First-principles data

| crystal | symmetry | functional | remark | E_form [eV atom⁻¹] | lab value |
|---|---|---|---|---|---|
| TiSe2O6 | #14 | DFT (PBE) | doubtful: it includes the strain energy of another functional's geometry | -1.49 | - |
| La3ZnO4 | #215 | MACE-MPA-0 (machine-learned potential) | - | -2.64 | - |
| GeSb2Te4 (GST124) | #160 | r2SCAN+rVV10 | - | -0.10 | GeSb2Te4 (phase not stated): formation enthalpy = -92 kJ/mol |
| InGaAl2N4 | #156 | DFT (PBEsol) | - | -0.84 | - |
| Ga3B3As2N4 | Cm | DFT (PBEsol) | - | -0.12 | - |
| SiGe2N4 | #74 | RPBE | doubtful: it includes the strain energy of another functional's geometry | -0.04 | - |
| Sc2Sb2SeTe5 | #8 | DFT (PBE) | doubtful: it includes the strain energy of another functional's geometry | -0.56 | - |
| CdZnSiO4 | #74 | DFT (r2SCAN) | - | -2.03 | - |
| Ge3Sb2SeS2Te3 | #8 | PET-MAD-S 1.6 (machine-learned potential) | - | -0.09 | - |
| GaAl4P5 | #119 | revPBE+D3(BJ) | doubtful: it includes the strain energy of another functional's geometry | -0.48 | - |
| In2Al3P2As3 | #8 | MACE-MPA-0 (machine-learned potential) | - | -0.41 | - |
| NaLaAg2Zn2 | #8 | DFT (PBE) | doubtful: it includes the strain energy of another functional's geometry | -0.12 | - |